Compound  Case  Theory  Remark  Quadrupole coupling C_Q of ⁶⁷Zn [MHz]
low-density a-InGaZnO₄ (ρ = 4.75 g/cm³)  Zn atom (bonded to 4 O; 3.80 Å from the defect) at an O vacancy holding two H (charge 0; as two H on metals; the missing O was bonded to 2 In and 1 Ga; nearest metals Ga at 1.7 Å, In at 2.0 Å, In at 2.4 Å, Ga at 3.3 Å and Zn at 3.8 Å)  HSE06 on r2SCAN geometries  such values missed their lab check; a learned potential made the glass  -28.3